crystal; case; method; remark; indium-115 quadrupolar coupling C_Q [MHz]
InGaZnO4 in the amorphous phase; "In atom (bonded to 6 O; 2.42 Å from the defect) at interstitial H (charge +1; as a hydroxyl; nearest metals Zn at 2.2 Å, Ga at 2.3 Å, In at 2.4 Å, In at 2.6 Å and Zn at 2.7 Å)"; HSE06 on r²SCAN geometries; "such values missed their lab check, which had only other elements; a learned potential made the glass"; 161